DFT results

Crystal; Case; Theory; Remark; Ground-state QTAIM charge of Si [e]; q_Bader(Si) with the core hole (hole charge included) [e]; Increase in the adsorbate's Bader electron population with the core hole (an overestimate of the charge transfer)
α-cristobalite SiO2(101) with 4.9 single silanols per nm²; "Si atom (in C2H8NOSi; bonded to H, O and N, and to O of the surface) of the adsorbed product of the step O-SiH(NMe2)2* + H2O → O-SiH(NMe2)(OH)* + HNMe2 (earlier: SiH(NMe2)3 binds at O-H and loses NMe2 as HNMe2), coverage 0.61 per nm²"; r2SCAN on r2SCAN+rVV10 geometries; the product may have lower forms; 3.04; 2.96; 0.22